Calculated properties

orthorhombic AlInZnO<sub>4</sub> (Imma, #74); SevenNet-l3i5 (machine-learned potential); formation energy: -2.0 eV per atom
rocksalt tin monosulfide; MACE-MPA-0 (machine-learned potential); highest Γ-point phonon frequency of the simulation cell: 94.60 cm^-1
rhombohedral ordered TiCl<sub>1.5</sub>Br<sub>1.5</sub> (R3, #146), nanosheet, 2L; PBE+D3(BJ) (remark: doubtful); E<sub>vac</sub> − E<sub>F</sub>: 5.2 eV
rhombohedral Si<sub>7</sub>C<sub>3</sub>Ge<sub>4</sub> (R3m, #160); DFT (LDA); DOS within ~0.4 eV of E<sub>F</sub>: 0.124 states/eV per atom
trigonal CdMg<sub>2</sub>PAs (P3m1, #156), aluminum incorporated on the cadmium sublattice, site fraction 1/6; DFT-PBE; substitution energy: -0.2 eV
InAlBAs3 (P3m1), (11-20) surface, 5.9 Å film; WC; conduction band minimum below the vacuum level: 4.2 eV
GaAl4P5 (I-4); HSE06@PBE; computed E<sub>g</sub>^dir: 2.787 eV
orthorhombic SnFeMn<sub>2</sub> (Ama2, #40); DFT-PBEsol; DOS within ~0.2 eV of E<sub>F</sub>: 0.819 states/eV per atom; spin polarization around the Fermi energy: 24.66 %; maximum spin magnetic moment on a single atom: 1.801 μB
VZn3 (Pm-3m); SevenNet-0 (machine-learned potential); formation energy: 0.0 eV per atom
rhombohedral Cd<sub>2</sub>GeSiO<sub>6</sub> (R3, #146); DFT (r2SCAN); lattice parameter along the a axis: 4.999 Å; lattice parameter c: 15.01 Å
zincblende aluminum arsenide (F-43m, #216), (110) slab, slab thickness = 4.1 Å; RPBE; conduction band minimum below the vacuum level: 3.4 eV [measured: AlAs (F-43m): electron affinity = 3.5 eV (300 K)]
cubic Te (tellurium) (Pm-3m, #221), (111) slab, slab thickness = 10.9 Å; DFT-PBEsol; mean nearest-neighbour distance: 3.076 Å; z<sub>max</sub> − z<sub>min</sub> of the slab's atomic positions: 9.129 Å; closest atom–atom distance: 3.075 Å
Sb4Se3Te3, sheet; DFT (r2SCAN); lattice parameter along the a axis: 4.165 Å; unit cell dimension b: 7.210 Å; thickness excluding van der Waals radii: 7.152 Å
MgZn2Te3 (Pmm2), neutral Mg vacancy, 24-atom cell, from the pure elements; DFT-PBE; defect formation enthalpy ΔH<sub>f</sub>: 3.3 eV
monoclinic ordered Pt<sub>2</sub>Ge<sub>0.25</sub>Si<sub>0.75</sub> (C2/m, #12), neutral vacant silicon site (site 2 of 2), vs. pure elements, 24 atoms/cell; PET-OMat-S (machine-learned potential); defect formation enthalpy ΔH<sub>f</sub>: 2.5 eV
tetragonal MoCrBiAgO<sub>8</sub> (I-4, #82); MACE-MPA-0 (machine-learned potential); mean atomic volume: 14 Å^3/atom
monoclinic PdTa<sub>2</sub>S<sub>6</sub> (C2/m, #12); PET-OMat-S (machine-learned potential) (remark: doubtful: it includes the strain energy of another functional's geometry); formation energy: -0.8 eV per atom
tetragonal AlHf<sub>4</sub>Ge (I422, #97); DFT-PBE; DOS within ~0.4 eV of E<sub>F</sub>: 0.669 states/eV per atom
tetragonal Sc<sub>2</sub>GaBAl<sub>4</sub>N<sub>8</sub> (I-4m2, #119); DFT (LDA); computed band gap: 2.6 eV
tetragonal ordered Sc<sub>0.5</sub>In<sub>0.5</sub>N (P4/mmm, #123); HSE03; computed band gap: 1.2 eV
tetragonal BeO (beryllium oxide) (P4<sub>2</sub>/mnm, #136), (001) slab, slab thickness = 8.1 Å; DFT (r2SCAN); conduction band minimum below the vacuum level: 1.1 eV [measured: BeO (P63mc): electron affinity = 1.5 eV]
SnSi3 (P-6m2); DFT (LDA) (remark: doubtful); DOS within ~0.4 eV of E<sub>F</sub>: 0.083 states/eV per atom
orthorhombic Ta<sub>3</sub>CN<sub>2</sub> (Amm2, #38), (010) slab, slab thickness = 9.2 Å; DFT-PBE; specific surface energy: 3.0 J m⁻²
Ge3Si (P3m1); hybrid DFT (HSE06); computed largest E<sub>g</sub> near the Fermi energy: 0.659 eV; computed HOMO-LUMO gap: 0.659 eV